Calculated properties

| Compound | Case | Method | Remark | Result |
|---|---|---|---|---|
| solid Sn(C7H15N2O)2 (C7H15N2O has SMILES CN(C)C([O-])=NC(C)(C)C) | molecular crystal in the P-1 structure, primitive cell of 2 formula units | PBE0-D4//rev-vdW-DF2 | the same calculation in rev-vdW-DF2 missed its lab check on differences between like compounds; melting and decomposition are ignored; this method overstates metal-organics' vapor pressures, on average over tenfold | common logarithm of the equilibrium vapor pressure in Pa at 25 °C -0.1; common logarithm of the equilibrium vapor pressure in Pa at 75 °C 2.5; common logarithm of the equilibrium vapor pressure in Pa at 125 °C 4.4; common logarithm of the equilibrium vapor pressure in Pa at 175 °C 5.9; T_sub at a vapor pressure of 1 Torr 340 K |
| Si4O5N2 (amorphous) | one NO molecule, one cell's bottleneck, ring atoms: 7 Si + 2 N + 5 O, center to nearest atom of undisturbed glass: 1.81 Å, shortest contact: N–O 2.17 Å | r²SCAN on r²SCAN+rVV10 geometries | not checked against measurements; a learned potential made the glass; the search can miss sites where the gas takes an electron or reacts | activation energy for permeation, from the gas phase to the top of the easiest path through the glass 2.34 eV; diffusion activation energy E_D (maximum along the most favourable pathway through the glass, measured from the most stable site) 2.38 eV |
| two-atom system of uncharged Sc and Tc in free space | lowest electronic state found, relative to the separated-atom limit | scalar-relativistic r²SCAN | not checked against measurements | potential energy of interaction with the atoms 0.6 Å apart 889.3 eV; potential energy of interaction with the atoms 0.7 Å apart 522.4 eV; potential energy of interaction with the atoms 0.8 Å apart 300.1 eV |
| the gas-phase dissociative electron attachment e⁻ + SiH2Cl → SiHCl⁻ + H | - | CCSD(T)//ωB97X-D3(BJ) | not checked against measurements | thermodynamic energy threshold E_thr at 0 K 1.36 eV |